Simulation summary

optB88-vdW run on MoPt2 in Immm, +2% biaxial strain in the (010) plane finished: density of states within about 0.2 eV of the Fermi level = 0.629 states/eV per atom, mean Fermi velocity = 5.035 10⁵ m/s